Ag2MgInSe4 (I-4)
functional: r2SCAN+rVV10
reflectance (450 nm): 23 %
reflectance (550 nm): 15 %
reflectance (633 nm): 13 %
reflectance (650 nm): 12 %

cubic Laves phase LaMg2
functional: r2SCAN
reflectance (450 nm): 56 %
reflectance (550 nm): 69 %
reflectance (633 nm): 70 %
reflectance (650 nm): 69 %

In8Ga2Sn (C2/m)
functional: r2SCAN
reflectance (450 nm): 88 %
reflectance (550 nm): 88 %
reflectance (633 nm): 88 %
reflectance (650 nm): 88 %

FeNi3 (R-3m)
functional: r2SCAN
reflectance (450 nm): 64 %
reflectance (550 nm): 66 %
reflectance (633 nm): 65 %
reflectance (650 nm): 66 %